Calculated properties

hybrid DFT (HSE06) gives Si-site Mg paired with O-site N in alpha-quartz silica in P3221 (charge -1, spin 1, about C1 symmetry, nucleus: O with 2 Si at 1.60 to 1.62 Å, 2.71 Å from the atom with the most spin) an a_iso(¹⁷O) of -4.03 MHz, a ¹⁷O anisotropic hfi parameter (A∥ − a)/2 of -1.18 MHz, an e²qQ/h for ¹⁷O of -5.16 MHz, a nuclear quadrupole coupling asymmetry η of 0.27, a Voronoi spin population of the atom of 0.015 electrons and an atomic s spin population ρ_s (PAW sphere) of 0.001 electrons. DFT (r2SCAN) predicts that a Zn atom (neighbours O at 1.92, 2.10 and 2.11 Å; H at 1.58 Å; nearest metal Ga at 2.94 Å; 1.58 Å from the defect) at an O vacancy holding one H (charge -1; as H on metal; the missing O was bonded to 1 Ga and 3 Zn; nearest metals Zn at 2.0 Å, Ga at 2.0 Å, In at 2.1 Å, Zn at 2.8 Å and Ga at 2.9 Å) in a-InGaZnO4 obtained at a quenching rate of 3 K ps⁻¹ (remark: such values missed their lab check; a learned potential made the glass; metals trap two of the electrons, and in HSE06 such forms are almost never as stable as charge +1) has a ⁶⁷Zn NMR quadrupolar coupling parameter C_Q of -37.6 MHz and an asymmetry parameter of the nuclear quadrupole interaction of 0.87. PBEsol on r2SCAN+rVV10 geometries predicts that an unsupported (001) nanosheet comprising 6 cationic layers of orthorhombic Pca21-HfO2 (polar axis c, at -1.5% biaxial strain, with 1 × (OH⁻ added on the positive face and H⁺ added on the negative face) per 25 Å² cell) (remark: not checked against measurements) has a surface energy (mean of both faces, relative to the equally strained crystal and free H2O at 0 K) of 1.27 J m-2, an energy relative to the bulk monoclinic (P21/c) phase without strain and free H2O at 0 K of 419.8 meV per cation and an energy of the equally strained parent crystal relative to the unstrained bulk monoclinic (P21/c) phase of 84.0 meV per cation.